BEEF-vdW predicts that a ZrNiSi(001) slab in I4/mmm, #139 (film 12.9 angstroms in thickness) has a calculated band gap of 0.0 eV.
HSE predicts that a MgLaNO(100) slab in Pca2<sub>1</sub>, #29 (film 5.7 angstroms in thickness) has an E<sub>surf</sub> of 0.7 J m-2.
SevenNet-l3i5 (machine-learned potential) gives a Cu-for-As substitution (6-fold site) in As<sub>2</sub>Se<sub>3</sub> in C2/m, #12 (sublattice concentration 1/12) (remark: doubtful: it includes the strain energy of another functional's geometry) a substitution energy E<sub>sub</sub> of 0.4 eV.
HISS gives the (010) surface of PbSnSSe in Cm (10.6 Å film) a valence band maximum below the vacuum level of 5.4 eV.
rev-vdW-DF2 predicts that a Pt<sub>7</sub>Ag<sub>2</sub>(0001) slab in P-31m, #162 (film 20.7 angstroms in thickness) has a work function of 6.0 eV.
WC gives a PbSnS<sub>2</sub>(100) slab in Pmmn, #59 (film 4.1 angstroms in thickness) a valence band maximum below the vacuum level of 4.8 eV.
HSE gives a Cd-for-Ag substitution in ScAgSe<sub>2</sub> in P-3m1, #164 (sublattice concentration 1/9) a calculated largest energy gap near the Fermi level of 1.360 eV and a calculated HOMO-LUMO gap of 0.000 eV.
GGA-PBEsol predicts that a neutral Au interstitial in Ni<sub>6</sub>AuAg<sub>3</sub>In<sub>2</sub> in P3m1, #156 (36-atom simulation cell) has a N(E) within ~0.4 eV of E<sub>F</sub> of 0.981 states/eV per atom.
PET-OMAD-S (machine-learned potential) predicts that Zr<sub>3</sub>TaC<sub>2</sub>N<sub>2</sub> in R-3m, #166 has a G<sub>H</sub> of 144.7 GPa, a Hill-averaged Young's modulus of 362.9 GPa, an elastic stiffness c11 of 424.4 GPa, an elastic stiffness c12 of 136.1 GPa, an elastic stiffness c13 of 175.3 GPa and an elastic stiffness c33 of 394.2 GPa.
vdW-DF gives Ta<sub>2</sub>NbAl<sub>9</sub> in I4/mmm, #139 a N(E) within ~0.4 eV of E<sub>F</sub> of 0.175 states/eV per atom.
GGA-PBEsol gives an As-for-B substitution in cubic BN (sublattice concentration 1/27) a substitution energy E<sub>sub</sub> of 12.7 eV.
GGA-PBEsol gives Nb<sub>3</sub>MoAl<sub>4</sub> in I4mm, #107 a N(E) within ~0.4 eV of E<sub>F</sub> of 0.699 states/eV per atom, a G<sub>H</sub> of 62.25 GPa, a Hill-averaged Young's modulus of 163.3 GPa, a maximum phonon frequency at Γ (simulation cell) of 336.4 cm-1, a ΔE<sub>mix</sub> vs. P4/nmm MoAl and P4/nmm NbAl of 7.149 meV per atom and a Poisson's ratio (Voigt–Reuss–Hill average) of 0.312.